When interstitial P in InAl7N8 in Cm (an ordered alloy) is calculated with r2SCAN (remark: the guest may have taken a host atom's site), the shortest P–N bond length, q = +5 is 1.66 angstrom. When a P interstitial defect (P_i) in ordered Sc0.125Al0.875N in Cm, monoclinic (ordered phase of the alloy) is calculated with HSE06 (remark: this charge state isn't settled), the shortest P–N bond length, q = +3 is 1.67 angstrom, the shortest P–N bond length, q = 0 is 1.65 angstrom and the shortest P–N bond length, q = -1 is 1.66 angstrom. We ran r2SCAN on P on the Si site (P_Si) in α-silicon nitride (Wyckoff position 6c, coordinated by 4 N at an average distance of 1.73 Å) (remark: this charge state isn't settled) and found that its shortest P–N bond length, q = -3 is 1.72 angstrom, its Δr(P) from the lattice site, q = -3 is 0.89 angstrom, its shortest P–N bond length, q = -5 is 1.90 angstrom and its Δr(P) from the lattice site, q = -5 is 0.95 angstrom. We ran HSE06 on P on the Ga site (P_Ga) in ordered Ga0.125Al0.875N in Cm, monoclinic (ordered phase of the alloy) and found that its shortest P–N bond length, q = +2 is 1.69 angstrom, its Δr(P) from the lattice site, q = +2 is 0.00 angstrom, its shortest P–N bond length, q = 0 is 1.77 angstrom and its Δr(P) from the lattice site, q = 0 is 0.10 angstrom. We ran HSE06 on P on the Al site (P_Al) in aluminum nitride and found that its shortest P–N bond length, q = +2 is 1.69 angstrom, its Δr(P) from the lattice site, q = +2 is 0.01 angstrom, its shortest P–N bond length, q = 0 is 1.77 angstrom, its Δr(P) from the lattice site, q = 0 is 0.08 angstrom, its shortest P–N bond length, q = -2 is 1.83 angstrom and its Δr(P) from the lattice site, q = -2 is 0.58 angstrom. When P on the N site (P_N) in anosovite-type tantalum(V) nitride (8f Wyckoff site, 4 Ta neighbours, mean distance 2.12 Å) is calculated with HSE06, the shortest P–N bond length, q = +6 is 1.63 angstrom, the Δr(P) from the lattice site, q = +6 is 2.02 angstrom, the shortest P–N bond length, q = +4 is 1.70 angstrom, the Δr(P) from the lattice site, q = +4 is 2.03 angstrom, the shortest P–Ta bond length, q = 0 is 2.31 angstrom and the Δr(P) from the lattice site, q = 0 is 0.48 angstrom. When P on the Si site (P_Si) in silicon carbodiimide nitride in Aea2, orthorhombic is calculated with r2SCAN, the shortest P–N bond length, q = +1 is 1.60 angstrom, the Δr(P) from the lattice site, q = +1 is 0.03 angstrom, the shortest P–N bond length, q = -1 is 1.73 angstrom and the Δr(P) from the lattice site, q = -1 is 0.48 angstrom. When a P interstitial defect (P_i) in hexagonal boron nitride is calculated with r²SCAN+rVV10, the shortest P–N bond length, q = +3 is 1.82 angstrom, the shortest P–N bond length, q = +2 is 1.87 angstrom, the shortest P–N bond length, q = +1 is 1.89 angstrom, the shortest P–N bond length, q = 0 is 1.90 angstrom, the shortest P–N bond length, q = -1 is 1.89 angstrom and the shortest P–B bond length, q = -2 is 1.96 angstrom. We ran r2SCAN on P on the Y site (P_Y) in YAl3N4 in Cm, monoclinic (ordered phase of the alloy) and found that its shortest P–N bond length, q = +2 is 1.66 angstrom, its Δr(P) from the lattice site, q = +2 is 0.04 angstrom, its shortest P–N bond length, q = 0 is 1.67 angstrom and its Δr(P) from the lattice site, q = 0 is 1.02 angstrom.